Simulation summary

| crystal | space group | system | method | magnetic-ion contribution to the states at the poorer edge of the DMFT gap (0 if there is no gap or a wide band sets it) [%] |
|---|---|---|---|---|
| W2MnB2 | P4/mbm | double counting: following, bands: r2scan, kelvin: 600 | r2SCAN+DMFT at 600 K | 0.00 |
| Sr4Nb3O10 | I4/mmm | u: 2.1, j: 0.48, double counting: following, bands: pbesol, kelvin: 600 | PBEsol+DMFT at 600 K with U = 2.1 eV and J = 0.48 eV | 0.00 |